GAM run on Al5P2Sb3 (space group R3m) finished: hole effective mass m_h* harmonically averaged over directions = 0.223 m_0
LDA run on hexagonal B2Cl3I3 (space group P-6) (remark: doubtful: it relaxed to a cell whose proportions differ from the given one's by over 8%) finished: hole effective mass m_h* harmonically averaged over directions = 2.777 m_0, VRH shear modulus G = 3.85 GPa, Young's modulus (Voigt–Reuss–Hill average) = 9.94 GPa, c11 = 15.00 GPa, c12 = 1.33 GPa
PBEsol run on tetragonal SrPbSe2 (space group P4/mmm) finished: hole effective mass m_h* harmonically averaged over directions = 0.128 m_0, VRH shear modulus G = 27.22 GPa, Young's modulus (Voigt–Reuss–Hill average) = 69.07 GPa, Poisson's ratio (Hill) = 0.269, longitudinal sound velocity v_l (polycrystalline) = 3.647 km s⁻¹
LDA run on tetragonal In4AlP5 (space group I-4m2) finished: hole effective mass m_h* harmonically averaged over directions = 0.162 m_0
r²SCAN run on Na2CdBr4 (space group Cmmm) (remark: doubtful) finished: hole effective mass m_h* harmonically averaged over directions = 2.065 m_0
r2SCAN+rVV10 run on orthorhombic AlGaTe3 (space group Cmc2_1) finished: hole effective mass m_h* harmonically averaged over directions = 0.536 m_0
r²SCAN run on Ag2In2TeS3 (space group C2) finished: hole effective mass m_h* harmonically averaged over directions = 0.292 m_0
rMS-RPBEl run on tetragonal Cs2MgTiTe4 (space group I-42m) finished: hole effective mass m_h* harmonically averaged over directions = 1.290 m_0
r²SCAN run on rhombohedral In2GaAl2N5 (space group R3m) finished: hole effective mass m_h* harmonically averaged over directions = 0.480 m_0
PBEsol run on tetragonal AgZnSbO4 (space group I-4) (remark: doubtful: the gap is so narrow that the bands may be inverted) finished: hole effective mass m_h* harmonically averaged over directions = 3.144 m_0
r²SCAN run on trigonal MgBeZn4S6 (space group P3m1) finished: hole effective mass m_h* harmonically averaged over directions = 0.564 m_0
HSE12s run on monoclinic CsAlTe2 (space group C2/c) finished: hole effective mass m_h* harmonically averaged over directions = 0.974 m_0